DFT results

| Compound | Space group | Functional | Remark | Energy of the lowest plasmon for the best-conducting or the mean polarisation [eV] |
|---|---|---|---|---|
| Sr₂FeTiO₆ | Fm-3m | r²SCAN, for the best-conducting or the mean polarisation | - | 1.27 |
| Sc₃S₄ | I4/mmm | r²SCAN, for the best-conducting or the mean polarisation | - | 1.39 |
| CaPt4Sn12 | Im-3 | r²SCAN, for the best-conducting or the mean polarisation | above a zero of ε1 at 1.87 eV that is too damped to count | 14.31 |
| Sr₂TiMoO₆ | Fm-3m | r²SCAN, for the best-conducting or the mean polarisation | - | 0.82 |